We ran HSE06 (relaxed in HSE06) on interstitial H in amorphous In-Ti oxide (In:Ti = 5:1) (155-atom sample no. 1) (remark: a learned potential made the glass; the activation energy is too high, to judge by measurements on In-Ga-Zn oxides; the highest saddle's energy is only estimated) and found that its effective long-range hopping barrier with the deepest site as energy zero, charge +1 is 1.47 eV.